DFT results

Compound	Space group	System	Functional	Result
Ta₃CN₂	#189	-	hybrid DFT (HSE06)	calculated band gap 0.0 eV
MgZn₄SSe₄	#119	uniaxial [001] strain of +2%	DFT (PBEsol)	lowest optical phonon at the zone centre (negative if imaginary) 45.94 cm⁻¹
Ba2Au	Amm2	-	PET-OMat-S (machine-learned potential)	formation energy -0.5 eV per atom
Ba₂AlSi₃	#44	fixed Ca₂AlSi₃ cell	HISS	calculated band gap 0.0 eV
La2Mn2O3Te2	I4/mmm	-1.6% biaxial strain in the (100) plane	LDA+U	largest spin moment on one atom 4.442 μB
Ga₆N₂P₂SbAs	#1	fixed Al₆N₂P₂SbAs cell	DFT (PBEsol)	density of states within about 0.4 eV of the Fermi level 0.079 states/eV per atom
Ru2Ni	P-3m1	+0.8% biaxial strain in the (0001) plane	hybrid DFT (HSE06)	calculated band gap 0.0 eV
Mo₂SiP	#31	-	PET-MAD-S 1.6 (machine-learned potential)	shear modulus (Hill average) 138.6 GPa; Young's modulus (Hill average) 337.3 GPa; Poisson's ratio (Hill average) 0.217; longitudinal speed of sound in a polycrystal 7.328 km/s; transverse speed of sound in a polycrystal 4.406 km/s; elastic Debye temperature 593.7 K
SrPd5	P6/mmm	-	DFT (PBEsol)	density of states within about 0.2 eV of the Fermi level 0.897 states/eV per atom
CsRb₂KH₄	#123	-	PBEsol+D3(BJ)	lowest optical phonon at the zone centre (negative if imaginary) 35.89 cm⁻¹
Cd₂Zn₃Se₃Te₂	#160	ε_biax = -0.5% in the (112̄0) plane	DFT (PBEsol)	volume 27 Å³ per atom
Mo₂Mn₃Si	#166	fixed Nb₂Mn₃Si cell	DFT (r2SCAN)	lowest optical phonon at the zone centre (negative if imaginary) 130.9 cm⁻¹
Sn₃S₄Te₂	#164	-	DFT (LDA)	formation energy -0.3 eV per atom
LiSmS₂	#166	-	DFT (PBEsol)	lattice constant a 3.963 Å; lattice constant c 17.96 Å; density 4.514 g/cm³; mean distance to the nearest neighbour 2.726 Å; shortest distance from Li to its first shell of neighbours 2.718 Å; longest distance from Li to its first shell of neighbours 2.718 Å
NbRh₂Al₃	#123	-	DFT (r2SCAN)	volume 14 Å³ per atom
Mg₄ZnCdO₆	#12	-	OFR2	volume 10 Å³ per atom